DFT results

According to r2SCAN+D3(BJ), ZrSn4S9Te (P3m1, #156) has a density of 4.571 g/cm^3, a mean NN distance of 2.598 angstrom, a unit cell dimension a of 3.698 angstrom and a d_avg (Sn site to first-shell neighbours) of 2.581 angstrom.
According to DFT-r2SCAN, Al3NAs2 (I-4m2, #119) (+0.75% strain applied along the [110] axis) has a mean transverse normal strain of -0.242 %.